DFT results

Within HSE06, Ge3 Se1 Te2 (P3m1) is found to have a theoretical widest gap near the Fermi level of 0.719 eV and a theoretical gap between filled and empty levels of 0.719 eV.